| crystal | case | theory | remark | change in the electrostatic potential jump, upper minus lower vacuum [mV] | half the magnitude of the change in 2D out-of-plane polarization on switching [pC/m] |
|---|---|---|---|---|---|
| bilayer Ga2Te3 in the α-In2Se3 structure, fourfold sides facing inward, on the sliding path from AcBbA BcCaB to AcBbA CaAbC stacking | site order: bottom to top, uppercase = anion | HSE06-D3(BJ) on r²SCAN+rVV10 geometries | not checked against measurements; a layer's own planes slip at some shifts, so it may keep its form only by symmetry | 69.6 | 0.308 |